Calculations on gallium(III) telluride (Cc, no. 9) with r2SCANh yield a magnetic moment per atom of 0.00 Bohr magnetons per atom. With PBE0, we obtain for Ba3Ga3N5 (C2/c) a calculated VBM–CBM gap of 3.27 eV. With phonons alone in r2SCAN, at 300 K, we obtain for Sr5Zn6 (Cmmm) an electronic mean free path ℓ at T = 300 K from r²SCAN, with any spin–orbit coupling correction included of 4.7 nm and a r2SCAN electron-phonon resistivity at 300 K, SOC-corrected where applicable of 42.00 uOhm cm. With HSE, we obtain for Ga₂BiP (I-42d, no. 122) a largest eigenvalue of the κl tensor at 300 K (HSE06 + BTE) of 12.97 W/m-K.